According to r2SCAN+rVV10, a loss peak (mostly the Ge-H stretch of GeH bonded to Ge and two Si) in the infrared difference spectrum (after less before, reacting groups only, field normal to the surface, 20 cm-1 line width) of the step O-H* + Hf(NMe2)4 → O-Hf(NMe2)3* + HNMe2 on Si₀.₅Ge₀.₅(100) surface with OH on the dimer Si and H on the dimer Ge, in a zigzag pattern along each row (in-plane cell area of 1.2 nm²) (remark: not checked against measurements; one random arrangement of the alloy; the product may have lower forms) has an infrared intensity lost (per cell, as that of one line of the same height) of 33 km/mol.

According to r2SCAN+rVV10, a loss peak (mostly the N-H stretch of weakly hydrogen-bonded NH bonded to two Si) in the infrared difference spectrum (after less before, reacting groups only, field normal to the surface, 20 cm-1 line width) of the step N-H* + HfBr4 → N-HfBr3* + HBr on β-Si₃N₄(0001) (NH₂: 6.0 nm⁻², NH: 6.0 nm⁻²) (in-plane cell area of 1.5 nm²) (remark: not checked against measurements; the product may have lower forms) has an infrared intensity lost (per cell, as that of one line of the same height) of 33 km/mol.

At the r2SCAN+rVV10 level, a loss peak (mostly the wag of CH2 bonded to C and two Rh) in the infrared difference spectrum (after less before, reacting groups only, field normal to the surface, 20 cm-1 line width) of the step Et* + H* → C2H6 (earlier: C2H6 dissociates at a bond to H) on clean Rh(111) surface (in-plane cell area of 1.0 nm²) (remark: not checked against measurements; the product may have lower forms) shows an infrared intensity lost (per cell, as that of one line of the same height) of 2.7 km/mol.

At the r2SCAN+rVV10 level, a loss peak (mostly the umbrella of CH3 bonded to Si) in the infrared difference spectrum (after less before, reacting groups only, field normal to the surface, 20 cm-1 line width) of the step O-SiMe3* + TiCl4 → O-TiCl3* + SiMe3Cl (earlier: SiMe3(NMe2) binds at O-H and loses NMe2 as HNMe2) on OH-terminated α-Al₂O₃(0001) with 15.3 bridging OH nm⁻² (in-plane cell area of 1.4 nm²) (remark: not checked against measurements; the product may have lower forms) shows an infrared intensity lost (per cell, as that of one line of the same height) of 29 km/mol.

According to r2SCAN+rVV10, a loss peak (mostly the O-H stretch of OH bonded to Si) in the infrared difference spectrum (after less before, reacting groups only, field normal to the surface, 20 cm-1 line width) of the step O-SiMe3* + ZrCp(NMe2)3 → O-Zr(C5H5)(NMe2)2* + SiMe3(NMe2) (earlier: SiMe3(NMe2) binds at O-H and loses NMe2 as HNMe2) on (101) surface of α-cristobalite SiO₂ with 4.9 Q³ silanols/nm² (in-plane cell area of 1.6 nm²) (remark: not checked against measurements; the product may have lower forms) has an infrared intensity lost (per cell, as that of one line of the same height) of 29 km/mol.

At the r2SCAN+rVV10 level, a loss peak (mostly the rock of CH3 bonded to O) in the infrared difference spectrum (after less before, reacting groups only, field normal to the surface, 20 cm-1 line width) of the step OMe* + H* → MeOH (earlier: MeOH dissociates at a bond to H) on clean Ir(111) surface (in-plane cell area of 1.0 nm²) (remark: not checked against measurements; the product may have lower forms) shows an infrared intensity lost (per cell, as that of one line of the same height) of 7.4 km/mol.

According to r2SCAN+rVV10, a loss peak (mostly the symmetric Si-H stretch of SiH3 bonded to Si) in the infrared difference spectrum (after less before, reacting groups only, field normal to the surface, 20 cm-1 line width) of the step SiH3* → SiH* + H2(g) (at two bonded surface atoms (Si-SiH3 and Si-H)) on H-terminated Si(110) (apart from the reaction site) (in-plane cell area of 1.3 nm²) (remark: not checked against measurements; the product may have lower forms) has an infrared intensity lost (per cell, as that of one line of the same height) of 28 km/mol.

At the r2SCAN+rVV10 level, a loss peak (mostly the S-H stretch of weakly hydrogen-bonded SH bonded to three Zn) in the infrared difference spectrum (after less before, reacting groups only, field normal to the surface, 20 cm-1 line width) of the step S-H* + HfCl4 → S-HfCl3* + HCl on zinc-blende ZnS(110), with one H2S for each top Zn, a third of them split into SH and H (1.2 nm² cell) (remark: not checked against measurements; the product may have lower forms) shows an infrared intensity lost (per cell, as that of one line of the same height) of 4.1 km/mol.